| crystal | system | method | remark | absolute difference in defect energy between the two domains [eV] |
|---|---|---|---|---|
| (Al_Hf, V_O) defect pair at the 180° domain wall parallel to (010) in the polar orthorhombic Pca2₁ phase of Hf0.5Zr0.5O2 | with the tetragonal pattern reversed and the polar layers in register, which is locally Pbca, cations ordered in planes that alternate along c, charge +1, defect at (0, 0, 0) and (-0.25, -0.25, -0.25) of the non-polar parent's cell, 3-fold O site, one defect per 53 Å² of wall | r²SCAN+rVV10 | not checked against measurements; the defect partly reverses its neighbours; the defect changes its form as the wall passes; the defect's form is only metastable; uncorrected for its images' field, which can attract the wall | 0.320 |
| (La_Hf, V_O) defect pair at the 180° domain wall parallel to (100) in the polar orthorhombic Pca2₁ phase of HfO2 | X_2^- mode keeps its sign across the DW, polar layers unshifted, q = +1, pair at (0, 0, 0) and (0.25, -0.25, 0.25) in the nonpolar reference cell, O_3c site, 1 pair/51 Å² of DW | r²SCAN+rVV10 | not checked against measurements; the defect changes its form as the wall passes; the defect's form is only metastable; uncorrected for its images' field, which can attract the wall | 0.552 |